Calculated properties

r2SCAN+rVV10 on rescaled r2SCAN geometries run on V2N (P-31m), hydrogen trapped by the vanadium vacancy (remark: not checked against measurements) finished: log10 of the vacancy concentration per host atom required to trap 50% of the H at 100 °C = -3.5, log10 of the vacancy concentration per host atom required to trap 50% of the H at 400 °C = -2.4, log10 of the vacancy concentration per host atom required to trap 50% of the H at 800 °C = -1.8
PBEsol on rescaled r2SCAN geometries run on WC (P-6m2), V_W–H complex (remark: not checked against measurements) finished: log10 of the vacancy concentration per host atom required to trap 50% of the H at 100 °C = -14.8, log10 of the vacancy concentration per host atom required to trap 50% of the H at 400 °C = -8.7, log10 of the vacancy concentration per host atom required to trap 50% of the H at 800 °C = -5.8
r²SCAN run on NbN (P-6m2), V_N–H complex (remark: not checked against measurements) finished: log10 of the vacancy concentration per host atom required to trap 50% of the H at 100 °C = -8.9, log10 of the vacancy concentration per host atom required to trap 50% of the H at 400 °C = -5.2, log10 of the vacancy concentration per host atom required to trap 50% of the H at 800 °C = -3.6
RPBE on rescaled r2SCAN geometries run on Ta2AlC (P63/mmc), V_Al–H complex (remark: not checked against measurements) finished: log10 of the vacancy concentration per host atom required to trap 50% of the H at 100 °C = -15.9, log10 of the vacancy concentration per host atom required to trap 50% of the H at 400 °C = -8.9, log10 of the vacancy concentration per host atom required to trap 50% of the H at 800 °C = -5.7